Computed values

Formula & System & Theory & Remark & Result \\
\hline
single interstitial Mg atom in a-Ti42C17N41 & relaxed from the largest voids, site-averaged & r2SCAN meta-GGA & this method missed its lab check; a learned potential made the glass; single hops understate the barrier to diffusion & lowest barrier for a single hop 0.90 eV; solution energy at the saddle point of the lowest-barrier hop, relative to bulk Mg 0.12 eV \\
single interstitial Zr atom in a-Ti42C17N41 & relaxed from the largest voids, site-averaged & PBEsol on r2SCAN geometries & the same calculation in r2SCAN missed its lab check; a learned potential made the glass; other atoms move most in some hops; single hops understate the barrier to diffusion & lowest barrier for a single hop 1.44 eV; solution energy at the saddle point of the lowest-barrier hop, relative to bulk Zr -1.08 eV \\
single interstitial Ti atom in a-WSi2 & relaxed from the largest voids, site-averaged & RPBE on r2SCAN geometries & the same calculation in r2SCAN missed its lab check; a learned potential made the glass; single hops understate the barrier to diffusion & lowest barrier for a single hop 1.26 eV; solution energy at the saddle point of the lowest-barrier hop, relative to bulk Ti 0.11 eV \\
an extra Ru atom in amorphous W64B20N16 & relaxed from the largest voids, mean over sites & r2SCAN meta-GGA & this method missed its lab check; a learned potential made the glass; single hops understate the barrier to diffusion & lowest barrier for a single hop 1.96 eV; solution energy at the saddle point of the lowest-barrier hop, relative to bulk Ru 2.59 eV \\